RPBE//rev-vdW-DF2 run on reaction Ir(acac)(CO)2* + O* → Ir(CH3C(O)CHC(CH2)O)(CO)2* + OH* on Ir(100), acac: acetylacetonate (remark: no saddle was found on the path) finished: Ea along the proposed path (from separately adsorbed reactants) = 0.85 eV
optB88-vdW//rev-vdW-DF2 run on H2* + Br* ⟶ HBr* + H* over the Si termination of HfSi(210) (axes b < c < a) (remark: the same calculation in rev-vdW-DF2 missed its lab check; probably too high; no saddle, and the path may rise further) finished: Ea along the proposed path (from separately adsorbed reactants) = 2.08 eV